Formula & Symmetry & Case & Functional & Surface formation energy [J/m²] \\
\hline
rhodium diarsenide & P2₁/c, #14 & (010) surface plane & DFT (r2SCAN) & 1.29 \\
intermetallic BaAu₄Zn₆ & P6̄m2, #187 & (101̄0) surface plane & DFT (r2SCAN) & 0.79 \\
RaAg & P63/mmc & (0001) surface & r2SCAN+rVV10 & 0.26 \\
intermetallic GdHgCd₂ & Cmcm, #63 & (150) surface plane & DFT (r2SCAN) & 0.87 \\
Ti3P-type Ta₃Si & - & (210) surface plane & r2SCAN+rVV10 & 3.08 \\
RbVO3 & Pbcm & (120) surface & r2SCAN+rVV10 & 0.36 \\
LaCo₄B (lanthanum cobalt boride) & P6/mmm, #191 & (112̄0) surface plane & DFT (r2SCAN) & 1.78 \\
Sc₆O (scandium oxide) & P3̄1m, #162 & (112̄0) surface plane & r2SCAN+rVV10 & 1.45 \\
calcite-type gallium borate & - & (101̄4) surface plane & DFT (PBEsol) & 0.77 \\
nickeline (nickel arsenide) & - & (202̄1) surface plane, no spin & r2SCAN+rVV10 & 1.17 \\
Sc₄SbS₃ & P6₃/mmc, #194 & (101̄1) surface plane & DFT (r2SCAN) & 0.95 \\
Sr₃Sc₂O₅Br₂ & I4/mmm, #139 & (001) surface plane & DFT (r2SCAN) & 0.07 \\
Sc₄TiN₄ (scandium titanium nitride) & I4/m, #87 & (001) surface plane & DFT (r2SCAN) & 1.37 \\
CuZnGaSe₃ (copper zinc gallium selenide) & Cm, #8 & (112) surface plane & DFT (r2SCAN) & 0.43 \\
InNbS₂ (indium niobium sulfide) & P6̄m2, #187 & (0001) surface plane & DFT (r2SCAN) & 0.24 \\
intermetallic LaTiBi₃ & Pbcm, #57 & (100) surface plane & r2SCAN+rVV10 & 0.93 \\